Computed values

| formula | space group | system | theory | remark | result |
|---|---|---|---|---|---|
| Y3Pd8Au | Cm | substitutional Cu impurity at the Pd site (Cu_{Pd}) (site 4 of 4), 1 in 24 | DFT (r2SCAN) | doubtful: the cells may differ in a second way, such as a distortion that only some of them made, so their differences needn't come from the stated change | lattice constant a 9.154 Å; lattice constant b 5.366 Å |
| Ti2Rh | I4/mmm | substitutional Mn impurity at the Ti site (Mn_{Ti}), 1 in 18 | HSEsol | - | density of states within about 0.4 eV of the Fermi level 0.375 states/eV per atom; spin polarisation near the Fermi level 10.26 %; largest spin moment on one atom 4.052 μB |
| MgZn3La4Sn4 | C2/m | - | DFT-PBEsol | doubtful: it relaxed to a cell whose proportions differ from the given one's by over 8% | bulk modulus 59 GPa |
| SrCaSb2O2Se3 | Cm | - | DFT (r2SCAN) | - | onset of strong absorption (10 per μm) 1.612 eV; reflectance at 589 nm 42.92 %; refractive index at 589 nm 4.144; extinction coefficient at 589 nm 1.606; refractive index at 193 nm 1.743; extinction coefficient at 193 nm 1.391 |
| LaYCu2O2Te2 | P4mm | neutral vacancy on the O sublattice (V_{O}), 32-atom cell, from the pure elements | DFT-PBEsol | - | formation energy 6.23 eV |
| Sc5SiS5 | C2/m | - | DFT-PBEsol | - | density of states within about 0.4 eV of the Fermi level 0.213 states/eV per atom |
| Ba8AuAg3 | R-3m | neutral antisite Au on the Ag sublattice (Au_{Ag}), 24-atom cell, from the pure elements | r²SCAN+D4+SOC | doubtful: it includes the strain energy of another functional's geometry | formation energy -1.29 eV |
| BaSn2Te3 | P-3m1 | - | OFR2 | - | hole mass (harmonic mean over directions) 0.184 m_e |
| Sn6Ge3Si | Cm | - | HSEsol | - | density of states within about 0.4 eV of the Fermi level 0.073 states/eV per atom |
| vanadium disilicide (VSi2) | P3_212 | substitutional Zn impurity at the Si site (Zn_{Si}), 1 in 18 | DFT (r2SCAN) | - | density of states within about 0.4 eV of the Fermi level 0.430 states/eV per atom |
| Pd2Ni (100) | C2/m | 9.8 Å film | DFT (r2SCAN) | - | density of states within about 0.2 eV of the Fermi level 0.905 states/eV per atom; spin polarisation near the Fermi level -67.00 %; largest spin moment on one atom 1.093 μB |
| Hf3Co2Cu (110) | P4/mmm | 8.9 Å film | PET-OMat-S (machine-learned potential) | - | surface energy 1.41 J/m² |
| LiFePb2O6 (001) | C2/c | 8.5 Å film | DFT (r2SCAN) | not the ground state | density of states within about 0.2 eV of the Fermi level 0.147 states/eV per atom; spin polarisation near the Fermi level 99.96 %; largest spin moment on one atom 3.119 μB |
| Ca5Sn2Sb | Fmmm | substitutional In impurity at the Sn site (In_{Sn}), 1 in 8 | HISS | - | density of states within about 0.4 eV of the Fermi level 0.273 states/eV per atom |
| Pb4STe3 | P-1 | - | DFT (LDA) | - | volume 30.0 Å³ per atom |
| NiCu2Al (11-20) | R3m | 6.5 Å film | DFT-PBEsol | - | work function 4.50 eV |
| Mg2Cd2S3Te | R3m | As substituting for Te, 1 in 4 | r²SCAN+D3(BJ) | doubtful: it includes the strain energy of another functional's geometry | substitution energy 1.61 eV |
| Rb3O4F | I4/mmm | - | SevenNet-0 (machine-learned potential) | - | volume 21.8 Å³ per atom |
| CoNiSi4 | Pmmn | substitutional Fe impurity at the Co site (Fe_{Co}), 1 in 4 | DFT (r2SCAN) | - | lattice constant a 3.773 Å; lattice constant b 5.342 Å; lattice constant c 7.535 Å; mean distance from the doped site to its 8 nearest neighbours 2.291 Å; change in volume per atom 0.207 % |
| CoPtAl2 | P2_1 | - | DFT-PBEsol | - | formation energy -0.72 eV per atom |
| BaPb2S3 | P-3m1 | - | MACE-MPA-0 (machine-learned potential) | - | formation energy -1.03 eV per atom |
| Hf3TiSe8 | R-3m | atomically thin sheet, 1 layer | HSEsol | - | electron affinity 5.13 eV |
| CsNa2Bi (0001) | P-3m1 | 11.4 Å film | DFT-PBEsol | - | ionization energy 1.63 eV |
| W3Mo5 | Pmm2 | substitutional Nb impurity at the Mo site (Nb_{Mo}) (site 3 of 5), 1 in 20 | PET-OMAD-S (machine-learned potential) | - | substitution energy -0.27 eV |